crystal, symmetry, case, theory, result
CrMn2Al5 intermetallic, I4/mmm, -, SevenNet-l3i5 (machine-learned potential), elastic tensor component C44 52.21 GPa; Poisson's ratio (Voigt–Reuss–Hill average) 0.325; longitudinal wave velocity of the polycrystalline aggregate 6.244 km/s; shear sound speed (polycrystalline) 3.179 km/s; θD^el 442.2 K
Mg2Zr2Mn intermetallic, I4/mmm, -1% axial strain in the [110] direction, PBEsol, density of states N(E) averaged over approximately EF ± 0.2 eV 0.755 states/eV per atom; strain energy per atom 0.045 meV per atom; uniaxial stress (tension positive) -0.154 GPa
Cr5NiTe8, P2/m, -1.5% biaxial strain in the (001) plane, SOGGA11, density of states N(E) averaged over approximately EF ± 0.4 eV 0.537 states/eV per atom; spin polarization around the Fermi energy 34.90 %; maximum local spin moment 2.883 μB
hafnium niobium nitride (HfNb3N4), C2/m, -, r²SCAN, volume per atom 11.1 Å3/atom
Cd2Pb2S3Te, Amm2, -, HSE12, calculated Eg^dir 1.888 eV
Co3Pd4Ni intermetallic, Pmm2, -, r²SCAN, magnetization M 1.03 μB/atom
iron nitride (Fe3N2), R-3c, parallel spins, AM05, density of states N(E) averaged over approximately EF ± 0.2 eV 1.033 states/eV per atom; spin polarization around the Fermi energy -36.04 %; maximum local spin moment 0.446 μB
FePdNi intermetallic, I4mm, -, r²SCAN, E_form -0.07 eV per atom
cadmium mercury zinc telluride (Cd3HgZn4Te8), R3m, -, PBEsol, harmonic mean of the directional hole effective masses 0.147 m₀
RbSeO4, P-1, same cell size and shape as KSeO4, RS-DDH, calculated E_gap 7.48 eV
iron nickel arsenide (Fe2Ni9As), P4/mmm, under an applied pressure of 5 GPa, r²SCAN, calculated E_gap 0.00 eV
cadmium mercury zinc sulfide (Cd2Hg3ZnS6), Cm, -, Stillinger-Weber (force field), minimum optical phonon frequency ω_min at the Γ point (imaginary modes negative) 57.69 1/cm